First-principles data

compound & space group & system & method & remark & result \\
\hline
(10-11)-oriented Ni6HfGe6 surface & P6/mmm & 3.8 Å film & r2SCAN & - & average distance from each atom to its closest neighbor 2.320 Å; slab thickness d between the centres of the outermost atoms 4.301 Å; minimum nearest-neighbour distance 2.249 Å \\
In4GaP4As & Imm2 & (100) surface, 6.2 Å film & LDA & - & electron affinity (EA) 4.9 eV \\
Cu11Sb3 & Pm & neutral v_Cu center (site 4 of 11), 28-atom cell & r2SCAN+SOC & - & DOS near E_F (about ±0.4 eV) 0.259 states/eV per atom \\
SrLa2AlO & P4/mmm & neutral La vacancy, 30-atom cell & WC & - & DOS near E_F (about ±0.4 eV) 0.621 states/eV per atom \\
LuFrSe2 & - & thin film exposing the (11-20) face, about 8 Å thick (on the ordered crystal's own axes), with Cs for the outermost Fr & PBEsol & - & computed energy gap 2.0 eV \\
Ta3S4 & P63/m & (0001) surface, 6.6 Å film & N12 & - & work function φ 4.1 eV \\
Hf6N2O & P-31m & P substituting for N, 1 in 6 & r2SCAN & doubtful & substitutional energy 2.2 eV \\
Pd6VTa & P4/mmm & Nb_Ta center, 1 in 4 & PBEsol & doubtful: the average over energy may be far from the value at the Fermi level itself, and can even change the other way & spin polarisation near the Fermi level 77.95 % \\
Zn5HgSe6 & R3 & neutral Zn_i center, 24-atom cell, from the pure elements & PET-OMat-S (machine-learned potential) & - & energy of formation 1.8 eV \\
MnMg2CaSe4 & Fmmm & neutral v_Mn center, 32-atom cell, from the pure elements & MACE-MPA-0 (machine-learned potential) & - & energy of formation 0.5 eV \\
CuSn3O4 & - & nanosheet & HISS & doubtful & work function φ 5.0 eV \\
Zn4Pd2Pt3 & P-3m1 & - & PET-MAD-S 1.6 (machine-learned potential) & - & isotropic shear modulus μ (Hill approximation) 37.10 GPa; Hill Young's modulus E_H 103.2 GPa; C11 249.6 GPa; C12 134.0 GPa; C13 103.7 GPa; C33 241.3 GPa \\